DFT results

Task: estimate the WC result for TaWO$_4$ [Cmmm] (+1% equibiaxial strain in (001)).
Answer: average DOS within approximately ±0.2 eV of the Fermi level 0.437 states/eV per atom

Q: What does PBE give for Ga$_3$SbSe$_3$Te$_3$ [Cm] (remark: doubtful)?
A: The average DOS within approximately ±0.2 eV of the Fermi level is 0.057 states/eV per atom.

Q: What does PBE give for AuGaAl2Sb4 [Cm]?
A: The average DOS within approximately ±0.2 eV of the Fermi level is 0.413 states/eV per atom.

Q: What does optB88-vdW give for LuSi [Cmcm]?
A: The average DOS within approximately ±0.2 eV of the Fermi level is 0.468 states/eV per atom and the mean Fermi speed is 4.965 10⁵ m/s.